First-principles data

Q: What does PBE0-D3(BJ)//ωB97X-D3(BJ) give for the reaction AgO(g) → Ag(g) + O(g) (remark: not checked against measurements)?
A: The dissociation energy at 0 K is 1.91 eV.

Task: estimate the ωB97M-V//ωB97X-D3(BJ) result for the gas-phase dissociation Sb(vinyl)2 → Sb(vinyl) + C2H3 (remark: not checked against measurements).
Answer: dissociation energy at 0 K 2.72 eV

Task: estimate the ωB97M-V//ωB97X-D3(BJ) result for the splitting of a free AlHI2 molecule into neutral AlI2 and H fragments (remark: not checked against measurements).
Answer: dissociation energy at 0 K 3.43 eV

Task: estimate the CCSD(T)//ωB97X-D3(BJ) result for vapor-phase CH3CHFCH3 splitting into neutral CH3CHF and CH3 fragments (parent molecule: 2-fluoropropane) (remark: not checked against measurements).
Answer: dissociation energy at 0 K 3.89 eV

Q: What does r2SCAN-D4//ωB97X-D3(BJ) give for the splitting of a free SiH2F2 molecule into neutral SiH2F and F fragments (remark: not checked against measurements)?
A: The dissociation energy at 0 K is 6.64 eV.

Q: What does ωB97M-V//ωB97X-D3(BJ) give for the dissociation of gaseous Si2Cl6 into two SiCl3 fragments (remark: not checked against measurements)?
A: The dissociation energy at 0 K is 3.36 eV.

Task: estimate the CCSD(T)//ωB97X-D3(BJ) result for the splitting of a free ReO3H molecule into neutral ReO3 and H fragments (remark: not checked against measurements; some of this molecule's thresholds have a large triples correction).
Answer: dissociation energy at 0 K 3.47 eV

Q: What does r2SCAN-D4//ωB97X-D3(BJ) give for the gas-phase dissociation MoMeCl → MoCl + CH3 (remark: not checked against measurements)?
A: The dissociation energy at 0 K is 2.22 eV.

Task: estimate the B2GP-PLYP-D3(BJ)//ωB97X-D3(BJ) result for the gas-phase dissociation MoCp(NH2)2 → MoCp(NH2) + NH2 (remark: not checked against measurements; a ground state's spin is unsure).
Answer: dissociation energy at 0 K 3.10 eV

Q: What does PBE0-D3(BJ)//ωB97X-D3(BJ) give for the gas-phase dissociation WF5(OSiMe3) → WF4(OSiMe3) + F (remark: not checked against measurements)?
A: The dissociation energy at 0 K is 4.96 eV.

Q: What does CCSD(T)//ωB97X-D3(BJ) give for the splitting of a free GaF(NH2) molecule into neutral Ga(NH2) and F fragments (remark: not checked against measurements)?
A: The dissociation energy at 0 K is 3.50 eV.

Q: What does ωB97M-V//ωB97X-D3(BJ) give for the gas-phase dissociation GaBr3(OMe2) → GaBr2(OMe2) + Br (remark: not checked against measurements)?
A: The dissociation energy at 0 K is 3.69 eV.

Q: What does ωB97M-V//ωB97X-D3(BJ) give for the gas-phase dissociation SiMe(NMe2)2 → SiMe(NMe2) + NMe2 (remark: not checked against measurements)?
A: The dissociation energy at 0 K is 2.10 eV.

Task: estimate the ωB97M-V//ωB97X-D3(BJ) result for the splitting of a free WO2S molecule into neutral WO2 and S fragments (remark: not checked against measurements; spin-contaminated).
Answer: dissociation energy at 0 K 4.31 eV

Q: What does PBE0-D3(BJ)//ωB97X-D3(BJ) give for the gas-phase dissociation Nb(NEt2)2 → Nb(NEt2) + NEt2 (remark: not checked against measurements)?
A: The dissociation energy at 0 K is 3.55 eV.

Task: estimate the ωB97M-V//ωB97X-D3(BJ) result for the gas-phase dissociation MoOCl(NEt2) → MoCl(NEt2) + O (remark: not checked against measurements; a ground state's spin is unsure).
Answer: dissociation energy at 0 K 6.44 eV

Q: What does PBE0-D3(BJ)//ωB97X-D3(BJ) give for the gas-phase dissociation Hf(NMe2)(OH)2 → Hf(OH)2 + NMe2 (remark: not checked against measurements)?
A: The dissociation energy at 0 K is 3.84 eV.

Task: estimate the B2GP-PLYP-D3(BJ)//ωB97X-D3(BJ) result for vapor-phase ScH2(OH) splitting into neutral ScH2 and OH fragments (remark: not checked against measurements).
Answer: dissociation energy at 0 K 5.68 eV

Task: estimate the ωB97M-V//ωB97X-D3(BJ) result for vapor-phase Ga(CF3)2 splitting into neutral Ga(CF3) and CF3 fragments (remark: not checked against measurements).
Answer: dissociation energy at 0 K 1.13 eV

Q: What does ωB97M-V//ωB97X-D3(BJ) give for the gas-phase dissociation Hf(CH2SiMe3)Cl3 → HfCl3 + CH2SiMe3 (remark: not checked against measurements)?
A: The dissociation energy at 0 K is 3.59 eV.

Q: What does ωB97M-V//ωB97X-D3(BJ) give for the gas-phase dissociation Ru(CO)2(CNMe) → Ru(CO)(CNMe) + CO (CNMe: methyl isocyanide) (remark: not checked against measurements; a ground state's spin is unsure)?
A: The dissociation energy at 0 K is 1.78 eV.

Q: What does r2SCAN-D4//ωB97X-D3(BJ) give for the gas-phase dissociation Ru(iPrCp)2 → Ru(iPrCp) + iPrCp (remark: not checked against measurements)?
A: The dissociation energy at 0 K is 5.87 eV.

Q: What does PBE0-D3(BJ)//ωB97X-D3(BJ) give for the gas-phase dissociation ZrCl3(OSiMe3) → ZrCl3 + OSiMe3 (remark: not checked against measurements)?
A: The dissociation energy at 0 K is 5.66 eV.

Q: What does r2SCAN-D4//ωB97X-D3(BJ) give for the gas-phase dissociation SiCl(NMe2)2 → Si(NMe2)2 + Cl (remark: not checked against measurements)?
A: The dissociation energy at 0 K is 3.17 eV.

Task: estimate the CCSD(T)//ωB97X-D3(BJ) result for vapor-phase FeI2(CO) splitting into neutral FeI2 and CO fragments (remark: not checked against measurements).
Answer: dissociation energy at 0 K 0.58 eV

Task: estimate the PBE0-D3(BJ)//ωB97X-D3(BJ) result for the splitting of a free FeOF molecule into neutral FeO and F fragments (remark: not checked against measurements; the double hybrid and the other functionals disagree; a ground state's spin is unsure).
Answer: dissociation energy at 0 K 4.90 eV

Task: estimate the B2GP-PLYP-D3(BJ)//ωB97X-D3(BJ) result for the gas-phase dissociation Sn(O)Me → SnO + CH3 (remark: not checked against measurements).
Answer: dissociation energy at 0 K 0.19 eV

Task: estimate the r2SCAN-D4//ωB97X-D3(BJ) result for vapor-phase Ti(NH2)2 splitting into neutral Ti(NH2) and NH2 fragments (remark: not checked against measurements).
Answer: dissociation energy at 0 K 3.96 eV

Task: estimate the B2GP-PLYP-D3(BJ)//ωB97X-D3(BJ) result for the splitting of a free RhCl3 molecule into neutral RhCl2 and Cl fragments (remark: not checked against measurements; a ground state's spin is unsure).
Answer: dissociation energy at 0 K 2.24 eV

Q: What does r2SCAN-D4//ωB97X-D3(BJ) give for vapor-phase GaH3(AsH3) splitting into neutral GaH3 and AsH3 fragments (remark: not checked against measurements)?
A: The dissociation energy at 0 K is 0.43 eV.

Q: What does r2SCAN-D4//ωB97X-D3(BJ) give for the gas-phase dissociation GeF3(NH2) → GeF3 + NH2 (remark: not checked against measurements)?
A: The dissociation energy at 0 K is 3.60 eV.

Task: estimate the r2SCAN-D4//ωB97X-D3(BJ) result for the gas-phase dissociation RhMeF2 → RhMeF + F (remark: not checked against measurements).
Answer: dissociation energy at 0 K 4.43 eV